Computed values

[DD-r2SCAN] zinc-blende SiGe, point defect Ni_Si, ordered-alloy cell, N↑ − N↓ equivalent to 2 μB with defect charge 0 and 1 μB with defect charge -1 (remark: the same atoms are lower as another defect; the spin is unsure; the carrier changes its orbital on the way; from an extrapolated curve; such barriers missed their lab check, and real ones can be far lower): classical capture barrier from the configuration-coordinate curves (electron capture at charge 0) = 0.26 eV, classical capture barrier from the configuration-coordinate curves (hole capture at charge -1) = 0.18 eV
[r2SCAN] Ge, point defect Au_Ge, total magnetic moment 1 μB for q = 0 and 0 μB for q = -1 (remark: the spin is unsure; depends on the cell's size; from an extrapolated curve; such barriers missed their lab check, and real ones can be far lower): classical capture barrier from the configuration-coordinate curves (electron capture at charge 0) = 0.11 eV, classical capture barrier from the configuration-coordinate curves (hole capture at charge -1) = 0.24 eV
[HISS] β-Si3N4 in P63/m, P on Si's site, net spin 0 μB at charge +1 and 1 μB at charge 0 (remark: one charge is never the lowest (negative U); such barriers missed their lab check, and real ones can be far lower): classical capture barrier from the configuration-coordinate curves (hole capture at charge 0) = 1.44 eV
[r2SCAN] baddeleyite-type HfO2, point defect Pd_Hf, total magnetic moment 1 μB for q = -3 and 0 μB for q = -4 (remark: it has rearranged away from the named sites; a lower electronic state was found; one vibration describes it poorly; such barriers missed their lab check, and real ones can be far lower): classical capture barrier from the configuration-coordinate curves (electron capture at charge -3) = 0.72 eV, Marcus capture barrier (electron capture at charge -3) = 0.16 eV